First-principles data

DFT (r2SCAN) run on rhombohedral Hf6InN (hafnium indium nitride) in R-3 finished: bare Drude plasma energy = 2.68 eV, smallest eigenvalue of the unscreened plasma frequency tensor = 2.55 eV, position of the lowest plasmon resonance = 16.38 eV, fraction of incident sunlight absorbed by an opaque specimen = 46 %, luminous transmittance of a 10 nm thick film = 26 %, hyperbolic spectral bandwidth Δ(ħω) = 0.00 eV
DFT (r2SCAN) run on orthorhombic intermetallic Sr3IrCu in Pmmn finished: bare Drude plasma energy = 2.42 eV, smallest eigenvalue of the unscreened plasma frequency tensor = 1.95 eV, position of the lowest plasmon resonance = 6.62 eV, fraction of incident sunlight absorbed by an opaque specimen = 50 %, luminous transmittance of a 10 nm thick film = 37 %, hyperbolic spectral bandwidth Δ(ħω) = 0.00 eV